We ran DFT-r2SCAN on tetragonal CaLa3Au4 in I4/mmm, no. 139 and found that its unscreened plasma energy of the conduction electrons is 4.43 eV, its smallest principal value of unscreened ħω_p is 4.32 eV, its lowest plasmon energy ħω_pl is 11.67 eV, its plasmonic FOM (−Re ε/Im ε) at 633 nm is 0.56, its solar absorptance of an opaque sample is 37 % and its VLT (10 nm film) is 43 %.
When cubic Ba4CaTa3O12 in Im-3m, no. 229 is calculated with DFT-r2SCAN, the Drude plasma energy ħΩ_p is 2.15 eV, the Fermi velocity vF (rms) is 3.03 ×10⁵ m/s and the figure of merit ρ0λ is 33.8 ×10⁻¹⁶ Ω m².
We ran DFT-r2SCAN on tetragonal Zr3Au4 in I4/mmm, no. 139 and found that its formation energy is -0.6 eV per atom.
We ran r2SCAN+rVV10 on KSe2I4 in P1 and found that its K 3p electron count per atom (filled states) is 6.0, its K 3p-band center vs. VBM (occupied states) is -13.26 eV, its Se 4p electron count per atom (filled states) is 4.1, its I 5p electron count per atom (filled states) is 5.2 and its I 5p-band center vs. VBM (occupied states) is -1.75 eV.
When rhombohedral LiMn3Br8 in R-3m, no. 166 is calculated with r2SCAN+U+rVV10, the DOS(EF) is 0.73 per eV per atom.
When hexagonal KPbSb in P6_3mc, no. 186 is calculated with r2SCAN+rVV10, the energy above the convex hull is 0.0 meV/atom, the cohesive energy is 2.68 eV per atom, the calculated density is 5.47 g/cc and the formation energy per atom including spin-orbit coupling is -0.405 eV per atom.
We ran DFT-r2SCAN on tetragonal ScMgTl2 in P4/mmm, no. 123 and found that its DOS(EF) is 0.35 per eV per atom.
We ran r2SCAN+U+rVV10 on triclinic GaCrF3 in P-1, no. 2 and found that its EFG Vzz (Ga) is -7.43 ×10²¹ V/m², its ηQ(Ga) is 0.14, its magnitude of the Ga quadrupole coupling constant is 30.7 MHz, its highest ν_NQR(Ga) is 15.4 MHz, its EFG Vzz (Cr) is -2.14 ×10²¹ V/m² and its ηQ(Cr) is 0.35.
We ran DFT-r2SCAN on tetragonal ordered PdIn0.5Ga0.5 in P4/mmm, no. 123 and found that its Ga 4s electron count per atom (filled states) is 1.0, its mean energy of the filled gallium 4s states measured from the Fermi level is -7.69 eV, its Ga 4p electron count per atom (filled states) is 2.1 and its mean energy of the filled gallium 4p states measured from the Fermi level is -4.21 eV.
When Cr6C2N in P-31m is calculated with DFT-r2SCAN, the Cr 3d electron count per atom (filled states) is 4.9, the mean energy of the filled chromium 3d states measured from the Fermi level is -2.40 eV, the C 2p electron count per atom (filled states) is 3.3, the mean energy of the filled carbon 2p states measured from the Fermi level is -4.82 eV, the N 2p electron count per atom (filled states) is 4.1 and the mean energy of the filled nitrogen 2p states measured from the Fermi level is -6.31 eV.
When trigonal ordered LaPd2In0.5Ga0.5 in P-3m1, no. 164 is calculated with DFT-r2SCAN, the average volume per atom is 21 A^3/atom.
When BaCa2MgSi2O8 in P-3 is calculated with DFT-r2SCAN, the elastic modulus c11 is 197 GPa, the elastic modulus c12 is 88.5 GPa, the elastic modulus c13 is 51.5 GPa, the elastic modulus c33 is 253 GPa, the elastic modulus c44 is 66.6 GPa and the elastic modulus c14 is 1.6 GPa.